Calculated properties

With PBEsol on HSE06 geometries, we obtain for Sn on Hf's site next to interstitial N in monoclinic HfO2 in P21/c (charge 0, spin 1/2, about C1 symmetry, nucleus: O with 1 N at 1.32 Å and 2 Hf at 2.15 to 2.48 Å, part of the defect, 1.32 Å from the atom with the most spin) an isotropic hyperfine interaction with the oxygen-17 nucleus of -17.2 MHz, a uniaxial hyperfine constant b of the oxygen-17 nucleus (A∥ = a + 2b) of -60.3 MHz, a ¹⁷O quadrupole coupling constant of -9.31 MHz and a Voronoi spin population of the atom of 0.351 electrons.
With DD-PBE0 on HSE06 geometries, we obtain for Ca on Al's site next to Ge on Al's site in alpha-Al2O3 in R-3c (charge +2, spin 1, about C1 symmetry, nucleus: O with 4 Al at 1.87 to 2.19 Å and 1 O at 2.14 Å, with the most spin) an isotropic hyperfine interaction with the oxygen-17 nucleus of -31.3 MHz, a uniaxial hyperfine constant b of the oxygen-17 nucleus (A∥ = a + 2b) of -45.0 MHz, a ¹⁷O quadrupole coupling constant of -9.58 MHz and a Voronoi spin population of the atom of 0.549 electrons.
With DD-PBE0 on HSE06 geometries, we obtain for the Si-Si pair (SiZr–SiZr) in monoclinic ZrO₂ in #14 (charge +1, spin 1/2, about C1 symmetry, nucleus: O with 4 Zr at 2.15 to 2.37 Å, 2.5 Å from the atom with the most spin) an isotropic hyperfine interaction with the oxygen-17 nucleus of -13.9 MHz, a uniaxial hyperfine constant b of the oxygen-17 nucleus (A∥ = a + 2b) of -7.20 MHz, a ¹⁷O quadrupole coupling constant of -0.85 MHz and a Voronoi spin population of the atom of 0.041 electrons.